Benchmark for Tb2Mo3Si4 (P21/c)

Band gap: lab: 0 eV (a metal, no gap) | calculated: DFT (PBEsol) 0.00 eV